Within HSE06, P_Si close to the SiO2–Si(001) interface (located in Si, interface 1 at a distance of 7.8 Å) (remark: one site in one model; shallow levels aren't counted) is found to have a stable charge across the gap of Si of 1 e.